Q: What does rev-vdW-DF2 give for SnGeS$_{4}$ (space group No. 164)?
A: The hole conductivity effective mass (directional harmonic mean) is 0.907 m₀.

Q: What does PET-MAD-S 1.6 (machine-learned potential) give for Al$_{3}$Ga$_{5}$N$_{8}$ (space group No. 156) (+1% uniaxial strain along [1-100])?
A: The energy difference ΔE with respect to the unstrained lattice is 1.110 meV atom⁻¹ and the uniaxial stress σ (positive in tension) is 3.150 GPa.

Task: estimate the PBE result for VNbN$_{2}$ (space group No. 174) (+3% biaxial strain in the (0001) plane).
Answer: near-Fermi-level density of states (DOS, window half-width ≈ 0.4 eV) 0.216 states/eV per atom

Q: What does PET-OMAD-S (machine-learned potential) give for Sn$_{2}$GePb$_{2}$ (space group No. 44)?
A: The polycrystalline shear modulus in the Voigt-Reuss-Hill approximation is 14.39 GPa, the Young's modulus (Voigt–Reuss–Hill average) is 38.28 GPa, the Hill-averaged Poisson ratio is 0.330, the longitudinal acoustic velocity (polycrystalline average) is 2.862 km/s, the polycrystalline transverse sound velocity is 1.442 km/s and the θ$_{D}$^el is 147.5 K.